At the r2SCAN level, CaCr6S8 in R-3, No. 148 shows a net magnetic moment μ of 0.00 μB/atom.